Simulation summary

Formula & System & Theory & Remark & top-interface n-type SBH change from its stoichiometric value [eV] \\
\hline
a shorted capacitor of polar (Pca21) Hf0.5Zr0.5O2 (001) between N-ended TiN(111) electrodes & 8 cation planes thick, ordered alloy, rock-salt TiN strained to fit the film, abrupt single-domain model, polarization counted from cubic fluorite, with 1 O added for each outermost cation at its top interface, polarized toward the top interface & r²SCAN+rVV10 & not checked against measurements; an electrode reconstructed; an electrode reconstructed in the reference capacitor & -2.00 \\
wurtzite-phase Al$_{0.67}$Sc$_{0.33}$N(0001) layer between two molybdenum (110) contacts held at the same potential & 8 cation planes thick, ordered alloy with zigzag chains of the rarer cation, bcc Mo strained to fit the film, abrupt single-domain model, with Sc in place of all the outermost cations at its top interface, polarized toward the top interface & LDA on r²SCAN+rVV10 geometries & not checked against measurements & 0.74 \\
shorted FeCAP made of (001)-oriented Pca21 HfO$_{2}$ and (111)-oriented, titanium-terminated TiN electrodes & 8 cation planes thick, rock-salt TiN strained to fit the film, abrupt single-domain model, polarization counted from cubic fluorite, with 1/2 O removed for each outermost cation at its top interface, polarized toward the top interface & r²SCAN+rVV10 & not checked against measurements; electrons in the film probably pin an interface's barrier & -0.92 \\
wurtzite-phase Al$_{0.67}$Sc$_{0.33}$N(0001) layer between two platinum (111) contacts held at the same potential & 8 cation planes, ordered alloy, rarer cation in zigzag chains, fcc Pt strained to fit, abrupt single-domain slab, outermost cation plane at the top interface entirely replaced by Ga, P pointing away from the top interface & r²SCAN+rVV10 & not checked against measurements & -0.24 \\
a shorted capacitor of wurtzite Al0.67Sc0.33N (0001) between Ti-ended TiN(111) electrodes & 8 cation planes thick, ordered alloy with zigzag chains of the rarer cation, rock-salt TiN strained to fit the film, single domain, with Y in place of all the outermost cations at its top interface, polarized toward the top interface & PBEsol on r²SCAN+rVV10 geometries & not checked against measurements; the electrode is strained by up to 5.6%; an interface reacted & -0.67 \\
a shorted capacitor of polar (Pca21) ZrO2 (001) between W(110) electrodes & 8 cation planes thick, bcc W strained to fit the film, abrupt single-domain model, polarization counted from cubic fluorite, with 1/2 O removed and 1/2 F added for each outermost cation at its top interface, polarized toward the top interface & PBEsol on r²SCAN+rVV10 geometries & not checked against measurements & -0.37 \\